Relaxed structures from a DFT study of Ba on C's site in SiC (P63mc)

They can include metastable forms and reference structures, such as a clean host or a free molecule. Learned potentials proposed many of the starting structures, and made any amorphous part.

A periodic cell (BaC47Si48, charge +2, net moment 2 μB), relaxed in HSE06 with forces of up to 0.10 eV/Å left:
96
Lattice="0 0 10.0772 9.2335 5.3309 0 0 10.6619 0" pbc="T T T"
Si 3.087 5.339 0.002
Si 1.546 7.983 0.003
Si 4.605 7.997 0.003
Si 6.149 10.672 0.003
Si 4.631 13.327 0.002
Si 7.693 13.314 0.002
Si 0.003 1.775 1.643
C 1.581 2.685 1.865
C 0.002 5.325 1.881
C 3.086 5.332 1.886
C 6.161 5.332 1.88
C 1.542 7.987 1.887
C 4.613 7.999 1.888
C 7.659 8.017 1.867
C 0.004 10.616 1.865
C 3.075 10.662 1.881
C 6.151 10.665 1.888
C 4.626 13.33 1.885
C 7.698 13.32 1.887
Si 4.623 4.444 2.507
Si 1.546 4.454 2.496
Si 0.002 7.099 2.507
Si 3.079 7.104 2.508
Si 6.139 7.104 2.496
Si 1.552 9.756 2.497
Si 4.612 9.776 2.508
Si 7.687 9.789 2.497
Si 3.098 12.435 2.496
Si 6.158 12.44 2.508
Si 7.686 15.091 2.495
C 7.668 4.439 4.393
C 1.532 4.465 4.392
C 4.64 4.454 4.395
C 0.004 7.082 4.396
C 3.082 7.098 4.397
C 6.131 7.089 4.397
Ba 9.22 7.108 4.382
C 1.575 9.749 4.393
C 4.599 9.785 4.399
C 7.693 9.812 4.396
C 3.111 12.416 4.391
C 6.162 12.447 4.397
Si 0.001 5.335 5.05
Si 3.128 5.359 5.047
Si 1.556 7.937 5.045
Si 4.558 8.015 5.047
Si 3.084 10.657 5.049
Si 6.112 10.711 5.044
Si 4.671 13.348 5.046
Si 7.694 13.271 5.048
Si 6.152 5.327 5.051
Si 2.239 3.063 5.328
Si 6.997 8.401 5.327
Si 0.002 9.857 5.327
C 0.002 5.336 6.923
C 3.088 5.35 6.936
C 6.15 5.325 6.923
C 1.556 7.978 6.934
C 4.597 7.993 6.935
C 3.083 10.658 6.922
C 6.148 10.681 6.932
C 4.64 13.32 6.936
C 7.684 13.308 6.936
C 1.539 2.665 6.971
C 9.231 5.33 6.971
C 7.694 7.994 6.967
Si 0.003 3.579 7.556
Si 3.135 3.584 7.586
Si 1.551 6.214 7.572
Si 4.618 6.229 7.572
Si 7.671 6.204 7.558
Si 0.003 8.82 7.588
Si 3.072 8.879 7.572
Si 6.1 8.916 7.592
Si 1.562 11.537 7.557
Si 7.688 11.546 7.571
Si 4.619 11.559 7.573
Si 6.168 14.206 7.572
C 0.003 3.571 9.431
C 7.68 6.209 9.431
C 1.557 11.541 9.43
C 3.113 3.572 9.454
C 1.545 6.211 9.458
C 4.623 6.226 9.457
C 0.004 8.846 9.455
C 3.073 8.884 9.458
C 6.127 8.903 9.457
C 7.693 11.543 9.458
C 4.614 11.555 9.458
C 6.167 14.214 9.457
Si 1.57 2.681 10.004
Si 7.67 8.01 10.006
Si 0.002 10.628 10.004
Si 0.002 5.336 10.069
Si 6.151 5.326 10.069
Si 3.085 10.657 10.07

A periodic cell (BaC47Si48, charge +2, net moment 4 μB), relaxed in HSE06:
96
Lattice="0 0 10.0772 9.2335 5.3309 0 0 10.6619 0" pbc="T T T"
Si 3.087 5.341 0.004
Si 1.546 7.982 0.004
Si 4.605 7.997 0.004
Si 6.149 10.672 0.004
Si 4.632 13.327 0.004
Si 7.691 13.313 0.004
Si 0 1.775 1.626
C 1.577 2.686 1.864
C 0.001 5.325 1.882
C 3.085 5.333 1.887
C 6.16 5.331 1.882
C 1.54 7.988 1.888
C 4.612 7.999 1.887
C 7.658 8.016 1.863
C 0.001 10.617 1.862
C 3.075 10.663 1.882
C 6.151 10.664 1.887
C 4.624 13.329 1.888
C 7.696 13.319 1.887
Si 4.622 4.443 2.508
Si 1.546 4.456 2.496
Si 0 7.1 2.508
Si 3.078 7.107 2.51
Si 6.138 7.104 2.495
Si 1.549 9.758 2.495
Si 4.612 9.774 2.507
Si 7.688 9.787 2.495
Si 3.095 12.435 2.496
Si 6.157 12.437 2.51
Si 7.684 15.088 2.495
Ba 0.015 1.777 4.357
C 7.663 4.426 4.391
C 1.538 4.473 4.392
C 4.637 4.452 4.397
C 0.002 7.083 4.397
C 3.08 7.107 4.398
C 6.128 7.086 4.391
C 1.568 9.76 4.391
C 4.598 9.784 4.397
C 7.7 9.804 4.391
C 3.105 12.42 4.392
C 6.158 12.437 4.398
Si 0.003 5.335 5.048
Si 6.152 5.326 5.048
Si 3.125 5.367 5.046
Si 1.55 7.941 5.045
Si 4.565 8.016 5.045
Si 3.084 10.659 5.048
Si 6.115 10.696 5.045
Si 4.673 13.346 5.046
Si 7.687 13.268 5.045
Si 2.235 3.066 5.331
Si 7.013 8.388 5.325
Si 9.232 15.2 5.327
C 0.003 5.336 6.922
C 3.087 5.35 6.937
C 6.152 5.326 6.922
C 1.554 7.979 6.936
C 4.599 7.993 6.934
C 3.086 10.658 6.922
C 6.151 10.68 6.935
C 4.64 13.322 6.937
C 7.685 13.31 6.935
C 1.542 2.665 6.976
C 7.695 7.995 6.978
C 0.002 10.66 6.977
Si 0.003 3.581 7.558
Si 3.136 3.585 7.593
Si 1.55 6.215 7.573
Si 4.619 6.229 7.572
Si 7.673 6.204 7.558
Si 0.003 8.82 7.592
Si 3.074 8.879 7.572
Si 6.104 8.916 7.592
Si 1.566 11.536 7.558
Si 7.69 11.545 7.572
Si 4.621 11.558 7.573
Si 6.168 14.209 7.573
C 0.002 3.572 9.431
C 7.679 6.208 9.43
C 1.558 11.54 9.432
C 3.114 3.572 9.458
C 1.545 6.211 9.459
C 4.623 6.226 9.458
C 0.003 8.844 9.457
C 3.072 8.884 9.458
C 6.123 8.904 9.457
C 7.693 11.543 9.458
C 4.615 11.556 9.459
C 6.167 14.215 9.458
Si 1.57 2.681 10.004
Si 7.666 8.012 10.002
Si 0.001 10.626 10.002
Si 0.002 5.337 10.071
Si 6.151 5.326 10.07
Si 3.086 10.657 10.071

A periodic cell (BaC47Si48, charge +4), relaxed in HSE06 with forces of up to 0.13 eV/Å left:
96
Lattice="0 0 10.0772 9.2335 5.3309 0 0 10.6619 0" pbc="T T T"
Si 3.087 5.345 0.004
Si 1.55 7.981 0.004
Si 4.603 7.995 0.004
Si 6.15 10.675 0.004
Si 4.635 13.325 0.004
Si 7.689 13.312 0.004
Si 0.002 1.776 1.61
C 1.576 2.685 1.867
C 4.625 2.67 1.888
C 0.003 5.323 1.894
C 3.088 5.333 1.888
C 6.163 5.333 1.894
C 1.539 7.987 1.888
C 4.613 8.001 1.888
C 7.662 8.015 1.867
C 0.002 10.621 1.867
C 3.074 10.665 1.894
C 6.15 10.663 1.888
C 7.698 13.318 1.888
Si 4.622 4.443 2.505
Si 1.553 4.455 2.488
Si 0.001 7.101 2.505
Si 3.079 7.106 2.49
Si 6.138 7.109 2.488
Si 1.547 9.754 2.489
Si 4.614 9.775 2.505
Si 7.683 9.787 2.489
Si 3.097 12.442 2.488
Si 6.157 12.437 2.49
Si 7.689 15.085 2.488
Ba 9.215 7.096 4.305
C 4.631 4.448 4.406
C 1.548 4.462 4.408
C 0.003 7.092 4.405
C 3.081 7.106 4.386
C 6.138 7.098 4.407
C 1.561 9.754 4.405
C 4.606 9.781 4.406
C 7.691 9.799 4.405
C 3.102 12.434 4.407
C 6.157 12.439 4.386
C 7.68 15.09 4.407
Si 3.136 5.386 5.042
Si 1.566 7.923 5.042
Si 4.546 8.015 5.044
Si 6.108 10.717 5.042
Si 4.695 13.345 5.041
Si 7.678 13.253 5.044
Si 0.001 5.34 5.064
Si 6.15 5.325 5.065
Si 3.089 10.655 5.064
Si 2.183 3.035 5.316
Si 7.04 8.377 5.321
Si 0.004 9.902 5.321
C 0.002 5.338 6.925
C 3.085 5.338 6.923
C 6.149 5.325 6.926
C 1.547 7.984 6.924
C 4.605 7.995 6.926
C 3.087 10.656 6.925
C 6.15 10.672 6.924
C 4.629 13.326 6.923
C 7.69 13.315 6.926
C 1.546 2.667 6.96
C 7.691 7.996 6.961
C 0 10.654 6.961
Si 0.002 3.59 7.562
Si 3.147 3.591 7.619
Si 1.546 6.212 7.575
Si 4.622 6.226 7.574
Si 7.664 6.199 7.563
Si 0.002 8.808 7.618
Si 3.073 8.882 7.575
Si 6.093 8.921 7.617
Si 1.574 11.53 7.562
Si 7.692 11.544 7.575
Si 4.616 11.556 7.575
Si 6.166 14.213 7.574
C 0.003 3.571 9.43
C 7.681 6.209 9.43
C 1.557 11.541 9.43
C 3.112 3.571 9.463
C 1.546 6.212 9.457
C 4.622 6.225 9.457
C 0.004 8.848 9.463
C 3.074 8.884 9.458
C 6.127 8.903 9.463
C 7.694 11.544 9.458
C 4.616 11.556 9.457
C 6.166 14.214 9.457
Si 1.568 2.68 10.003
Si 7.669 8.011 10.002
Si 0.002 10.629 10.003
Si 0.003 5.337 10.072
Si 6.151 5.326 10.072
Si 3.086 10.658 10.072

A periodic cell (BaC47Si48, charge +1, net moment 1 μB), relaxed in HSE06:
96
Lattice="0 0 10.0772 9.2335 5.3309 0 0 10.6619 0" pbc="T T T"
Si 3.08 5.332 0
Si 1.542 7.992 0.003
Si 4.616 7.997 0.001
Si 6.155 10.664 0.001
Si 4.62 13.326 0.001
Si 7.696 13.324 0.002
Si 0.002 1.778 1.582
C 1.591 2.696 1.887
C 0.001 5.323 1.881
C 3.088 5.337 1.886
C 6.164 5.333 1.881
C 1.542 7.986 1.889
C 4.612 8 1.887
C 7.648 8.026 1.887
C 0.003 10.606 1.892
C 3.073 10.664 1.882
C 6.15 10.668 1.887
C 4.627 13.33 1.886
C 7.696 13.317 1.889
Si 4.624 4.445 2.504
Si 1.552 4.453 2.497
Si 0.002 7.099 2.505
Si 3.082 7.106 2.506
Si 6.143 7.111 2.496
Si 1.544 9.754 2.498
Si 4.612 9.776 2.504
Si 7.682 9.785 2.498
Si 3.091 12.444 2.497
Si 6.155 12.439 2.506
Si 7.692 15.087 2.497
Ba -0.001 1.762 4.33
C 7.665 4.426 4.402
C 1.537 4.485 4.395
C 4.636 4.45 4.393
C 0.004 7.089 4.397
C 3.09 7.105 4.399
C 6.138 7.08 4.396
C 1.577 9.748 4.4
C 4.603 9.784 4.394
C 7.695 9.819 4.396
C 3.099 12.415 4.395
C 6.152 12.444 4.399
Si 0.001 5.342 5.047
Si 6.148 5.322 5.048
Si 3.123 5.362 5.048
Si 1.562 7.934 5.046
Si 4.574 8.018 5.05
Si 3.088 10.654 5.047
Si 6.118 10.701 5.046
Si 4.665 13.349 5.048
Si 7.685 13.268 5.048
Si 2.223 3.063 5.327
Si 7.013 8.39 5.325
Si 0.004 9.862 5.329
C 0.001 5.341 6.914
C 3.083 5.348 6.937
C 6.144 5.322 6.915
C 1.552 7.98 6.934
C 4.6 7.993 6.937
C 3.09 10.654 6.914
C 6.152 10.679 6.935
C 4.637 13.321 6.937
C 7.684 13.311 6.937
C 1.539 2.662 6.971
C 9.232 5.329 6.967
C 7.695 7.991 6.97
Si 0.002 3.584 7.553
Si 3.127 3.58 7.599
Si 1.548 6.215 7.575
Si 4.615 6.228 7.573
Si 7.665 6.2 7.554
Si 0.001 8.825 7.606
Si 3.076 8.878 7.574
Si 6.109 8.912 7.601
Si 1.57 11.533 7.553
Si 7.69 11.547 7.574
Si 4.621 11.556 7.574
Si 6.164 14.208 7.574
C 0.002 3.597 9.406
C 7.657 6.195 9.405
C 1.579 11.527 9.407
C 3.096 3.562 9.461
C 1.543 6.218 9.46
C 4.618 6.223 9.458
C 0.004 8.867 9.465
C 3.078 8.881 9.459
C 6.142 8.896 9.461
C 4.62 11.552 9.459
C 7.694 11.55 9.459
C 6.161 14.212 9.459
Si 0.001 0.027 10.03
Si 1.521 2.654 10.027
Si 7.717 7.983 10.027
Si 0.001 5.337 10.065
Si 6.151 5.326 10.064
Si 3.086 10.657 10.065

A periodic cell (BaC47Si48, charge +6), relaxed in DD-RSH-CAM:
96
Lattice="0 0 10.0772 9.2335 5.3309 0 0 10.6619 0" pbc="T T T"
Si 0 5.341 0.005
Si 6.146 5.326 0.005
Si 3.089 5.354 0.011
Si 1.554 7.976 0.01
Si 4.591 7.995 0.011
Si 3.086 10.657 0.005
Si 6.145 10.685 0.01
Si 4.642 13.325 0.011
Si 7.68 13.307 0.011
Si 9.23 7.107 1.667
C 1.553 2.674 1.852
C 4.619 2.671 1.892
C -0.001 5.326 1.905
C 3.083 5.33 1.892
C 6.157 5.332 1.904
C 1.534 7.991 1.892
C 4.613 8.002 1.892
C 7.677 8.005 1.853
C 3.073 10.664 1.905
C 6.148 10.661 1.892
C 7.697 13.322 1.892
C 9.231 15.974 1.853
Si 4.615 4.442 2.51
Si 1.547 4.462 2.486
Si 3.076 7.108 2.489
Si 6.131 7.104 2.486
Si 1.549 9.754 2.486
Si 4.613 9.773 2.51
Si 7.683 9.792 2.486
Si 3.098 12.437 2.486
Si 6.154 12.438 2.489
Si 9.231 12.437 2.51
Si 7.679 15.085 2.486
Ba 0.008 1.78 4.343
C 4.627 4.449 4.414
C 1.548 4.454 4.409
C 3.076 7.109 4.383
C 6.139 7.106 4.408
C 1.542 9.761 4.409
C 4.602 9.781 4.413
C 7.686 9.783 4.409
C 3.091 12.441 4.409
C 6.154 12.437 4.383
C 9.232 12.423 4.413
C 7.685 15.091 4.408
Si 3.138 5.395 5.043
Si 1.563 7.915 5.044
Si 4.53 8.017 5.044
Si 6.097 10.723 5.044
Si 7.669 13.242 5.044
Si 4.702 13.347 5.043
Si 0.001 5.338 5.077
Si 6.148 5.327 5.077
Si 3.084 10.659 5.076
Si 2.178 3.035 5.32
Si 7.062 8.357 5.317
Si 9.229 15.263 5.318
C 0.001 5.338 6.936
C 3.085 5.338 6.924
C 6.149 5.327 6.936
C 1.542 7.988 6.924
C 4.608 7.998 6.923
C 3.085 10.659 6.936
C 6.149 10.668 6.924
C 4.626 13.33 6.924
C 7.692 13.318 6.923
C 1.548 2.67 6.965
C 7.687 8.001 6.965
C 0 10.653 6.965
Si 0.002 3.596 7.567
Si 3.158 3.6 7.631
Si 1.544 6.212 7.579
Si 4.623 6.226 7.58
Si 7.659 6.199 7.567
Si 0.002 8.796 7.63
Si 3.07 8.886 7.58
Si 6.081 8.93 7.63
Si 1.577 11.53 7.567
Si 7.693 11.542 7.58
Si 4.613 11.557 7.579
Si 6.165 14.217 7.579
C 1.539 0.89 9.449
C 0.002 3.554 9.449
C 7.696 6.22 9.448
C 3.121 3.579 9.473
C 1.545 6.211 9.461
C 4.624 6.228 9.461
C 0.001 8.837 9.473
C 3.069 8.887 9.461
C 6.115 8.91 9.473
C 7.692 11.541 9.461
C 4.612 11.559 9.461
C 6.167 14.217 9.461
Si 1.592 2.696 9.979
Si 7.641 8.027 9.978
Si 0 10.601 9.978

A periodic cell (BaC47Si48, charge +5, net moment 1 μB), relaxed in DD-RSH-CAM:
96
Lattice="0 0 10.0772 9.2335 5.3309 0 0 10.6619 0" pbc="T T T"
Si 0.001 5.34 0
Si 6.147 5.326 0
Si 3.088 5.352 0.008
Si 1.552 7.978 0.008
Si 4.595 7.996 0.008
Si 3.086 10.658 0
Si 6.146 10.682 0.008
Si 4.64 13.325 0.008
Si 7.683 13.309 0.008
Si 9.232 7.108 1.732
C 1.556 2.675 1.858
C 4.619 2.67 1.89
C 0.001 5.328 1.895
C 3.083 5.331 1.89
C 6.157 5.332 1.894
C 1.536 7.992 1.89
C 4.614 8.001 1.89
C 7.677 8.006 1.859
C -0.001 10.642 1.859
C 3.075 10.664 1.895
C 6.151 10.662 1.89
C 7.697 13.323 1.89
Si 4.617 4.443 2.509
Si 1.544 4.464 2.491
Si -0.001 7.106 2.51
Si 3.077 7.107 2.495
Si 6.132 7.101 2.491
Si 1.555 9.756 2.492
Si 4.614 9.774 2.51
Si 7.688 9.796 2.492
Si 3.099 12.433 2.491
Si 6.154 12.438 2.495
Si 7.676 15.087 2.491
C 1.546 4.463 4.405
C 4.631 4.451 4.409
C 0.001 7.091 4.409
C 3.079 7.107 4.387
C 6.137 7.099 4.404
Ba 9.21 7.098 4.439
C 1.559 9.755 4.403
C 4.603 9.783 4.41
C 7.689 9.8 4.402
C 3.099 12.435 4.405
C 6.154 12.44 4.387
C 7.678 15.092 4.405
Si 3.137 5.39 5.043
Si 1.566 7.92 5.043
Si 4.539 8.017 5.046
Si 6.103 10.723 5.043
Si 7.673 13.249 5.046
Si 4.697 13.348 5.043
Si -0.001 5.339 5.069
Si 6.149 5.327 5.069
Si 3.084 10.657 5.069
Si 2.203 3.049 5.318
Si 7.015 8.391 5.322
Si 0.002 9.877 5.322
C 0 5.337 6.933
C 3.083 5.34 6.925
C 6.149 5.327 6.934
C 1.545 7.985 6.926
C 4.603 7.996 6.928
C 3.083 10.659 6.933
C 6.148 10.673 6.926
C 4.627 13.328 6.925
C 7.688 13.316 6.928
C 1.546 2.67 6.96
C 7.687 7.999 6.96
C 9.232 15.985 6.96
Si 0.001 3.589 7.561
Si 3.148 3.594 7.619
Si 1.545 6.212 7.576
Si 4.62 6.228 7.576
Si 7.664 6.202 7.562
Si 0 8.805 7.617
Si 3.071 8.883 7.576
Si 6.088 8.924 7.617
Si 1.57 11.533 7.561
Si 7.689 11.544 7.576
Si 4.614 11.558 7.576
Si 6.165 14.214 7.575
C 1.54 0.89 9.445
C 0.002 3.554 9.445
C 7.695 6.219 9.445
C 3.117 3.576 9.469
C 1.544 6.211 9.459
C 4.623 6.228 9.459
C 0.002 8.842 9.469
C 3.07 8.887 9.459
C 6.12 8.908 9.469
C 7.693 11.542 9.459
C 4.612 11.558 9.459
C 6.166 14.217 9.459
Si 1.586 2.693 9.982
Si 7.648 8.023 9.982
Si 0 10.608 9.982

A periodic cell (BaC47Si48, charge +4), relaxed in DD-RSH-CAM with forces of up to 0.10 eV/Å left:
96
Lattice="0 0 10.0772 9.2335 5.3309 0 0 10.6619 0" pbc="T T T"
Si 3.087 5.349 0.005
Si 1.55 7.979 0.005
Si 4.598 7.997 0.005
Si 6.146 10.68 0.004
Si 4.637 13.325 0.005
Si 7.685 13.311 0.006
Si 0 1.777 1.783
C 1.557 2.675 1.863
C 4.619 2.67 1.888
C 0.001 5.329 1.887
C 3.083 5.33 1.888
C 6.158 5.332 1.886
C 1.538 7.992 1.887
C 4.616 8.001 1.889
C 7.677 8.007 1.863
C 0.001 10.641 1.864
C 3.076 10.664 1.887
C 6.152 10.662 1.887
C 7.697 13.324 1.889
Si 4.619 4.444 2.509
Si 1.542 4.466 2.496
Si 0 7.105 2.51
Si 3.078 7.108 2.5
Si 6.133 7.098 2.497
Si 1.559 9.757 2.497
Si 4.614 9.776 2.511
Si 7.691 9.799 2.497
Si 3.1 12.43 2.496
Si 6.155 12.439 2.501
Si 7.674 15.089 2.497
C 7.673 4.432 4.404
C 1.544 4.47 4.403
C 4.637 4.454 4.404
C 0.004 7.088 4.405
C 3.08 7.107 4.39
C 6.135 7.093 4.403
C 1.571 9.75 4.398
C 4.601 9.787 4.406
C 7.692 9.813 4.398
C 3.105 12.43 4.402
C 6.156 12.442 4.39
Ba 9.192 7.098 4.529
Si 3.136 5.384 5.044
Si 1.566 7.925 5.043
Si 4.547 8.018 5.049
Si 6.108 10.721 5.044
Si 4.691 13.35 5.044
Si 7.679 13.255 5.049
Si 6.15 5.328 5.063
Si 3.084 10.657 5.062
Si 9.232 10.67 5.062
Si 2.23 3.064 5.322
Si 6.984 8.413 5.324
Si 0.007 9.843 5.322
C 3.082 5.343 6.927
C 6.148 5.327 6.932
C 1.549 7.981 6.928
C 4.598 7.995 6.933
C 3.081 10.659 6.931
C 6.146 10.679 6.928
C 9.232 10.667 6.931
C 4.629 13.325 6.927
C 7.683 13.313 6.932
C 1.542 2.668 6.959
C 7.687 7.997 6.956
C 9.23 15.985 6.956
Si 0 3.582 7.557
Si 3.14 3.59 7.604
Si 1.547 6.213 7.574
Si 4.616 6.231 7.572
Si 7.668 6.203 7.558
Si -0.001 8.81 7.601
Si 3.071 8.878 7.573
Si 6.091 8.922 7.6
Si 1.563 11.536 7.557
Si 7.685 11.547 7.573
Si 4.615 11.56 7.574
Si 6.165 14.209 7.572
C 1.538 0.889 9.442
C 0.001 3.553 9.442
C 7.694 6.218 9.443
C 3.114 3.575 9.465
C 1.542 6.21 9.457
C 4.622 6.227 9.457
C 0.003 8.845 9.463
C 3.07 8.887 9.457
C 6.123 8.907 9.463
C 7.692 11.542 9.457
C 4.61 11.557 9.457
C 6.165 14.216 9.457
Si 1.581 2.69 9.984
Si 7.652 8.02 9.984
Si -0.001 10.612 9.985
Si 0 5.339 10.073
Si 6.148 5.326 10.073
Si 3.084 10.658 10.073

A periodic cell (BaC47Si48, charge +3, net moment 1 μB), relaxed in DD-RSH-CAM with forces of up to 0.13 eV/Å left:
96
Lattice="0 0 10.0772 9.2335 5.3309 0 0 10.6619 0" pbc="T T T"
Si 0.007 1.778 1.641
C 1.585 2.688 1.866
C 0.008 5.324 1.883
C 3.093 5.334 1.883
C 6.168 5.334 1.882
C 1.545 7.989 1.882
C 4.618 8.002 1.883
C 7.664 8.019 1.866
C 0.007 10.619 1.866
C 3.079 10.667 1.882
C 6.156 10.665 1.882
C 4.63 13.333 1.883
C 7.703 13.32 1.883
Si 4.628 4.445 2.502
Si 1.556 4.457 2.489
Si 0.007 7.101 2.502
Si 3.084 7.108 2.493
Si 6.143 7.108 2.489
Si 1.554 9.757 2.49
Si 4.617 9.777 2.502
Si 7.691 9.79 2.49
Si 3.102 12.441 2.489
Si 6.162 12.439 2.493
Si 7.692 15.088 2.489
C 7.678 4.432 4.4
C 1.551 4.471 4.401
C 4.64 4.452 4.398
C 0.011 7.088 4.397
C 3.087 7.108 4.386
C 6.14 7.092 4.399
Ba 9.204 7.085 4.376
C 1.578 9.753 4.395
C 4.608 9.787 4.398
C 7.701 9.811 4.395
C 3.113 12.429 4.4
C 6.164 12.44 4.386
Si 3.139 5.383 5.038
Si 1.569 7.931 5.039
Si 4.56 8.019 5.044
Si 6.118 10.714 5.04
Si 4.696 13.347 5.038
Si 7.69 13.261 5.044
Si 0.005 5.341 5.055
Si 6.155 5.327 5.056
Si 3.092 10.656 5.055
Si 2.21 3.048 5.314
Si 7.009 8.402 5.322
Si 0.013 9.862 5.322
C 0.005 5.338 6.921
C 3.088 5.342 6.921
C 6.153 5.326 6.922
C 1.556 7.98 6.923
C 4.603 7.994 6.927
C 3.09 10.657 6.92
C 6.153 10.679 6.924
C 4.635 13.325 6.92
C 7.689 13.313 6.927
C 1.546 2.667 6.955
C 7.697 7.995 6.955
C 0.002 10.659 6.956
Si 0.006 3.584 7.553
Si 3.144 3.588 7.603
Si 1.552 6.213 7.569
Si 4.622 6.229 7.567
Si 7.673 6.203 7.556
Si 0.006 8.815 7.598
Si 3.078 8.879 7.569
Si 6.101 8.919 7.597
Si 1.571 11.534 7.553
Si 7.692 11.547 7.569
Si 4.621 11.558 7.569
Si 6.171 14.21 7.567
C 0.007 3.571 9.425
C 7.684 6.21 9.426
C 1.561 11.543 9.425
C 3.115 3.571 9.456
C 1.549 6.212 9.453
C 4.626 6.226 9.452
C 0.01 8.85 9.454
C 3.078 8.885 9.454
C 6.134 8.905 9.454
C 7.699 11.545 9.453
C 4.619 11.557 9.453
C 6.17 14.215 9.452
Si 1.569 2.68 10.002
Si 7.675 8.011 10.001
Si 0.006 10.633 10.001
Si 0.007 5.337 10.065
Si 3.091 5.344 10.075
Si 6.156 5.327 10.065
Si 1.553 7.984 10.075
Si 4.61 7.998 10.075
Si 3.09 10.659 10.065
Si 6.155 10.675 10.075
Si 4.638 13.326 10.076
Si 7.696 13.315 10.075

A periodic cell (BaC47Si48, charge +2, net moment 2 μB), relaxed in DD-RSH-CAM with forces of up to 0.11 eV/Å left:
96
Lattice="0 0 10.0772 9.2335 5.3309 0 0 10.6619 0" pbc="T T T"
Si 3.087 5.339 0.002
Si 1.546 7.982 0.003
Si 4.605 7.997 0.004
Si 6.149 10.672 0.003
Si 4.631 13.327 0.001
Si 7.693 13.314 0.002
Si 0.003 1.775 1.644
C 1.581 2.686 1.865
C 0.001 5.325 1.881
C 3.085 5.332 1.886
C 6.161 5.332 1.88
C 1.542 7.987 1.886
C 4.613 7.999 1.888
C 7.659 8.017 1.868
C 0.004 10.616 1.865
C 3.076 10.662 1.881
C 6.151 10.665 1.888
C 4.626 13.33 1.885
C 7.699 13.321 1.887
Si 4.623 4.444 2.507
Si 1.546 4.454 2.496
Si 0.002 7.099 2.507
Si 3.079 7.103 2.508
Si 6.139 7.104 2.496
Si 1.552 9.756 2.497
Si 4.612 9.776 2.508
Si 7.687 9.789 2.497
Si 3.098 12.435 2.496
Si 6.158 12.44 2.508
Si 7.686 15.091 2.495
C 7.668 4.441 4.393
C 1.531 4.464 4.392
C 4.641 4.455 4.394
C 0.004 7.082 4.396
C 3.082 7.097 4.397
C 6.131 7.089 4.398
Ba 9.22 7.108 4.383
C 1.577 9.749 4.393
C 4.6 9.785 4.4
C 7.693 9.812 4.396
C 3.112 12.415 4.391
C 6.162 12.448 4.397
Si 3.128 5.358 5.047
Si 1.556 7.937 5.045
Si 4.557 8.015 5.047
Si 3.084 10.657 5.049
Si 6.112 10.713 5.044
Si 4.671 13.348 5.046
Si 7.695 13.271 5.049
Si 0.001 5.335 5.05
Si 6.151 5.327 5.051
Si 2.239 3.063 5.328
Si 6.998 8.401 5.327
Si 0.003 9.857 5.327
C 0.002 5.336 6.923
C 6.15 5.325 6.924
C 3.087 5.35 6.936
C 1.556 7.978 6.934
C 4.597 7.993 6.935
C 3.083 10.658 6.923
C 6.148 10.68 6.932
C 4.64 13.32 6.936
C 7.684 13.308 6.936
C 1.538 2.664 6.971
C 9.231 5.331 6.971
C 7.694 7.993 6.966
Si 0.003 3.579 7.556
Si 3.135 3.584 7.585
Si 1.551 6.214 7.573
Si 4.617 6.229 7.572
Si 7.671 6.203 7.558
Si 0.002 8.819 7.587
Si 3.073 8.878 7.572
Si 6.099 8.917 7.593
Si 1.562 11.537 7.556
Si 7.688 11.546 7.571
Si 4.619 11.559 7.573
Si 6.168 14.205 7.572
C 0.003 3.571 9.43
C 7.68 6.209 9.431
C 1.557 11.54 9.43
C 3.114 3.572 9.453
C 1.545 6.211 9.458
C 4.623 6.226 9.458
C 0.005 8.846 9.454
C 3.074 8.884 9.458
C 6.127 8.904 9.457
C 7.693 11.543 9.458
C 4.614 11.555 9.458
C 6.167 14.214 9.457
Si 1.57 2.681 10.003
Si 7.67 8.01 10.005
Si 0.002 10.628 10.003
Si 0.002 5.336 10.069
Si 6.151 5.326 10.069
Si 3.085 10.657 10.069
